| Crystal | Symmetry | System | Functional | Remark | Result |
|---|---|---|---|---|---|
| Tl4CdO3 | R-3m | - | DFT (r2SCAN) | - | volume per atom 20.9 Å^3/atom |
| Lu7GeNb7WO32 | P2 | - | DFT (r2SCAN) | - | formation energy from the elements -3.22 eV/atom |
| KAcTe2 | R-3m | - | DD-r2SCANH with spin-orbit coupling | - | Eg^dir − Eg (DD-r2SCANH) 0.47 eV |
| Ga(OH)2F | P-1 | carriers: electrons | hybrid DFT (HSE06) | - | HSE06 electron effective mass along the lightest direction 0.41 m₀; largest principal electron effective mass (HSE06) 0.44 m₀; assured conduction-band density of states effective mass at the HSE06 level 0.42 m₀; HSE06 Fermi surface complexity factor for electrons 1; assured electron Fermi-surface complexity factor Nv*K* at the HSE06 level 1; minimum vertical separation between the two lowest conduction bands near the CBM (HSE06, up to 5 eV) 4.39 eV |
| BaPdS | P6_3/mmc | - | DFT (r2SCAN) | - | magnetization M 0.00 μ_B/atom |
| Al5C3N (10-10) | P6_3/mmc | - | DFT (r2SCAN) | - | surface energy γ 1.76 J m⁻² |
| RhSnF7 | Pnna | - | DFT (r2SCAN) | - | bulk modulus B0 50 GPa |
| FeCoP | Pnma | elements: metals | DFT (r2SCAN) | - | energy cost of the most favourable interchange of two atoms of different species 0.38 eV |
| Tl2ThBr6 | C2/c | - | hybrid DFT (HSE06) | - | calculated energy band gap 4.07 eV |
| CoNi3Ge4 (011) | Pm | - | DFT (r2SCAN) | on the first side of (011), nearest to Co | DFT-r2SCAN reaction barrier for H2 dissociation starting from the free molecule and clean surface 0.12 eV |
| Sc3WRe5 (0001) | R-3m | - | DFT-PBEsol | - | surface energy γ 2.81 J m⁻² |
| Cs2B3C13 | P6/mmm | - | DFT (r2SCAN) | - | volume per atom 15.2 Å^3/atom |
| Gd3Ga5O12 (100) | Ia-3d | - | DFT (r2SCAN) | may be polar | surface energy γ 1.91 J m⁻² |
| TiSnF8 | Cmmm | - | r2SCAN+rVV10 | - | volume per atom 12.2 Å^3/atom |
| Ra4TiO6 | Amm2 | - | hybrid DFT (HSE06) | - | calculated minimum vertical gap between the valence and conduction bands 3.38 eV |
| NaLiAl3SbTe4 | Pm | - | hybrid DFT (HSE06) | - | calculated minimum vertical gap between the valence and conduction bands 1.95 eV; bandgap calculated with spin–orbit coupling (SOC) 1.84 eV |